pristine In$_{0.5}$Ga$_{0.5}$As(110), recoil ejection of In from the surface, In held by 3 In-As bonds to the surface, 0.71 Å below the outermost atom, knocked at 50° to the outward normal with a random open azimuth, 9.646 eV recoil, single trajectory, 1.46 nm² slab cell, 0 K
functional: r2SCAN molecular dynamics
remark: may be off, as the trajectory didn't conserve energy well
atomic-sphere magnetic moment of the In at t = 164.8 fs: 0.00 μ_B
atomic-sphere magnetic moment of the In at t = 193.19 fs: 0.00 μ_B
atomic-sphere magnetic moment of the In at t = 228.95 fs: 0.02 μ_B
atomic-sphere magnetic moment of the In at t = 269.92 fs: 0.14 μ_B